First-principles data

According to DFT (PBEsol), H1 Na1 Sb2 Sr3 (space group Immm, no. 71) has a volume of 29 Å³ per atom. According to DFT (PBEsol), Ag2ZnCoTeO6 (space group C2) has a volume of 14 Å³ per atom.